DFT results

PET-OMat-S (machine-learned potential) run on Ga4YMg2 (C2/c) finished: atomic volume = 20.1 Å³ per atom
r²SCAN run on MgZr3Ir2NiAl2 (Amm2) finished: atomic volume = 17.2 Å³ per atom
rMGGAC run on Li2Ba2PSb (P-6m2), neutral Sb vacancy, 24-atom cell finished: computed max. energy gap near E_F = 0.868 eV, computed highest occupied to lowest unoccupied eigenvalue gap = 0.000 eV
optB86b-vdW run on Al2BP2As (I-4m2), (100) surface, 5.5 Å film (remark: doubtful) finished: electron work function = 5.28 eV
HSE12s run on CuBaS2 (P4/mmm) finished: atomic volume = 24.2 Å³ per atom
r²SCAN run on Zr3Pd4P4 (Immm) finished: near-Fermi-level density of states (DOS, window half-width ≈ 0.4 eV) = 0.361 states/eV per atom
TASK run on dicalcium manganate (Cmce), neutral O vacancy (6-fold site), calculated in a cell of 28 atoms (remark: not the ground state) finished: computed max. energy gap near E_F = 0.320 eV, computed highest occupied to lowest unoccupied eigenvalue gap = 0.000 eV
r²SCAN run on ordered Hf0.5Zr0.5WC2 (C2/m), (010) slab, 6.3 Å slab finished: average distance from each atom to its closest neighbor = 2.083 Å, height difference between the highest and lowest nuclei in the film = 4.768 Å, separation of the closest pair of atoms = 1.992 Å